Simulation summary

hydroxylated wurtzite ZnO(0001), with 5.6 bridging OH per nm², B atom (bonded to 3 F, and to O of the surface) of intact adsorbed BF3, coverage 0.92 per nm² | r²SCAN+rVV10 (remark: the slab has an unscreened polarization field; a bond of the surface opens) | shortest B–F bond length 1.36 Å | B-F bond length (max) 1.48 Å | adsorbate–surface B–O bond length 1.43 Å | vertical distance above the highest heavy atom of the adsorbate-free surface 1.2 Å